Calculated properties

| Crystal | Space group | System | Functional | Magnetization M [Bohr magnetons per atom] |
|---|---|---|---|---|
| YFe₃GaBi | P6̄m2, No. 187 | - | DFT-PBEsol | 0.00 |
| LiCrPO₄ | I4̄, No. 82 | - | DFT-PBEsol | 0.57 |
| MnFeP₂S₆ | C2, No. 5 | +2.25% [010] uniaxial strain | optB88-vdW | 0.82 |
| CrNbS4 | Cmmm | spins ferromagnetic | DFT-PBE | 0.43 |
| IrRuCo₂ | P4/mmm, No. 123 | at the lattice parameters of TaRuCo₂ | DFT-PBE | 0.54 |
| Fe₃N₄ | Fd3̄m, No. 227 | at the lattice parameters of Fe₃O₄ | AM05+U | 0.34 |
| Fe₇Pt₄Ni₃ | Pm, No. 6 | - | TPSS | 1.62 |
| Zr₂VRu₃Si₃ | Amm2, No. 38 | +2.4% (001) biaxial strain, out-of-plane dimension fixed | DFT-PBE | 0.13 |
| CoNi₂Cu₂ | R3m, No. 160 | +1.5% equibiaxial strain in (0001) | DFT (r2SCAN) | 0.59 |
| CoCuAl2 | P4/mmm | - | DFT-PBE | 0.12 |
| Co₃Pd | R3̄m, No. 166 | -1% equibiaxial strain in (0001) | DFT-PBEsol | 1.33 |
| WNb₂VO₈ | Pm, No. 6 | - | LDA+U | 0.15 |